DFT results

Formula	Symmetry	Method	Result
Zn2CoO4	P4122	r²SCAN+U	distance to the next valence band of its spin 0.00 eV
La3Zn	Immm	r²SCAN	volume 32.1 Å³ per atom
LaNiSb	F-43m	r²SCAN	formation energy -0.94 eV per atom
RbEuAsS3	P21/c	r²SCAN+U	mean spins with what they induce (Eu) 6.98 μB
ScLaS3	Pnma	r²SCAN + SOC	valence spin splitting 0.00 meV; valence spin splitting coefficient α 0.00 eV Å; conduction spin splitting 0.00 meV; conduction spin splitting coefficient α 0.00 eV Å
MoTi2Hf	P4/mmm	r²SCAN	mean Bader charge (Hf) -0.10 e; mean Bader charge (Ti) 0.80 e; mean Bader charge (Mo) -1.50 e
C6H3CsN2O6	P-1	r²SCAN+rVV10	gap slope with pressure -111 meV/GPa; calculated gap slope with log volume 1.95 eV; calculated least direct gap slope with log volume 1.68 eV; hydrostatic bulk modulus 17.6 GPa
BiLa3PN	P2_1/m	r²SCAN+rVV10	absorption of a small sphere in water (400 to 700 nm) 11 μm²/μm³; absorption of a small sphere in water (700 to 1350 nm) 2.8 μm²/μm³